compound  symmetry  system  method  energy of formation [eV per atom]  experimental value
CuSe2  Pa-3  -  r²SCAN  -0.13  CuSe2 (phase not stated): formation enthalpy -41.2 kJ/mol, or -0.14234 eV/atom (298 K)
ZrMoO5  C2/c  -  r²SCAN  -2.71  -
BaSi4O9  P-6c2  -  r²SCAN  -3.10  -
Y2Ru  Pnma  non-spin-polarized  r²SCAN  -0.28  -
Cu5Ge2Se7  C2  -  r²SCAN  -0.31  -
NaReO4  I41/a  -  HSE  -1.79  formation enthalpy -1042 kJ/mol, or -1.8 eV/atom (298.15 K)
NiGa2Se4  I-4  non-spin-polarized  r²SCAN  -0.48  -
AgPSe  Pnma  -  r²SCAN  -0.08  -
Sc2Cu17  P63/mmc  -  r²SCAN  -0.07  -
Cr3Si-type Ta3Pt  -  -  r²SCAN  -0.46  -
InAsTe3  P21/c  -  r2SCAN+rVV10  -0.07  -
CrIrO4  Cmmm  -  r²SCAN  -1.58  -